First-principles data

- Sr2CaTi2O7 (I4mm), +0.75% uniaxial strain along [001]: DFT (PBE) harmonic mean of the directional hole effective masses 1.364 m₀, strain energy 0.406 meV atom⁻¹, uniaxial stress σ (positive in tension) 1.519 GPa
- TlYS2 (R-3m): MACE-MPA-0 (machine-learned potential) average volume per atom 26.6 Å^3/atom
- SeO2 (Pmc21), +2% biaxial strain in the (001) plane, other dimensions held: PBE+D3(BJ) effective mass of electrons 0.97 m₀
- ScVF6 (P-31m): DFT (r2SCAN) magnetization M 0.25 μ_B/atom
- rhombohedral Ge2O6SnTi (R3m): MACE-MPA-0 (machine-learned potential) B0 83 GPa
- PtSe4Zr, nanosheet: DFT (PBE) theoretical Eg^dir 0.659 eV
- AgCrS2 (C2/m): AM05 theoretical energy band gap 0.34 eV
- Ti3VSi4 (Pmmm): PET-MAD-S 1.6 (machine-learned potential) heat of formation -0.47 eV atom⁻¹